Simulation summary

Calculations on the (11-20) surface of LaGaSn [P3m1, #156] with r²SCAN+rVV10 yield a work function of 4.01 eV.
With r2SCAN, we obtain for the (010) surface of Y2Cu3 [Cmcm, #63] a work function of 3.05 eV.